HSE06 predicts that the (100) surface of Rb4OBr2 (space group I4/mmm) (8.1 Å film) has an ionization energy of 2.97 eV.
optB88-vdW predicts that the (010) In2B2As3Sb surface (space group Cm) (film thickness 3.7 Å) has an ionization energy of 5.08 eV.